First-principles data

Task: estimate the LAK on r2SCAN geometries result for an O atom (bonded to 4 Zn; 3.29 Å from the defect) at an O vacancy (charge 0; the missing O was bonded to 1 In and 3 Zn; nearest metals Zn at 1.7 Å, Zn at 1.8 Å, In at 2.2 Å, Zn at 2.7 Å and In at 3.0 Å) in amorphous oxide of In and Zn in the atomic ratio 1:2 (remark: such values missed their lab check; a learned potential made the glass; it may ionize in a larger cell; includes a lasting rearrangement of the glass).
Answer: ¹⁷O quadrupole coupling constant (C_Q) 1.75 MHz

Task: estimate the r2SCAN result for an O atom (bonded to 1 Ga and 3 Zn; 3.34 Å from the defect) at an O vacancy holding one H (charge -1; as H on metal; the missing O was bonded to 3 Ga; nearest metals Ga at 1.5 Å, Ga at 1.9 Å, Ga at 2.0 Å, Zn at 2.5 Å and Zn at 3.4 Å) in amorphous oxide of Ga and Zn in the atomic ratio 1:2 (remark: such values missed their lab check; a learned potential made the glass; it may ionize in a larger cell; metals trap two of the electrons, and in HSE06 such forms are almost never as stable as charge +1).
Answer: ¹⁷O quadrupole coupling constant (C_Q) 3.10 MHz and asymmetry parameter of the nuclear quadrupole interaction 0.83